DFT results

(001) PtScGe surface (#62), 14.8 Å film
functional: DFT-LDA
work function: 3.8 eV

(0001) Al4Rh3 surface (#166), 6.7 Å film
functional: r²SCAN
work function: 4.4 eV

(110) AlMg3Sr4 surface (#123), 8.6 Å film
functional: r2SCAN+rVV10
work function: 2.9 eV

(101) In2Ir surface (#140), 12.8 Å film
functional: HSEsol
work function: 4.5 eV

TaZr2Se6, neutral Ta on the Zr site (TaZr) in a sheet, 36-atom cell
functional: r²SCAN
work function: 5.1 eV

LaGeI (#164), atomically thin sheet, 2 layers
functional: rVV10
remark: doubtful
work function: 4.2 eV

TiPSe, slab model of the (001) surface, about 12 Å thick (on the ordered crystal's own axes)
functional: r²SCAN
work function: 5.3 eV

Zr2PdSe6 (C2/m), (001) surface, 10.1 Å film
functional: WC
work function: 6.0 eV

Hf3Zr3GaSb2 (P-62m), (10-10) surface, 6.5 Å film
functional: GGA-PBEsol
work function: 3.8 eV

(100) Sc3Mg5 surface (#139), 10.0 Å film
functional: r²SCAN
work function: 3.7 eV

WMo9 (P4/mmm), (110) surface, 8.9 Å film
functional: GGA-PBEsol
work function: 4.7 eV

(100) orthorhombic PdTi martensite surface, 9.1 Å film
functional: HSE
work function: 4.1 eV

(100) W5Nb4 surface (#139), 9.6 Å film
functional: r²SCAN
work function: 3.9 eV

(10-10) strontium phosphide surface (#164), 4.4 Å film
functional: mBEEF
work function: 2.8 eV

AgIn (P21/m), (100) surface, 13.0 Å film
functional: DFT-LDA
work function: 4.1 eV

(11-20) RhLa2As2 surface (#194), 6.4 Å film
functional: HSE
work function: 3.6 eV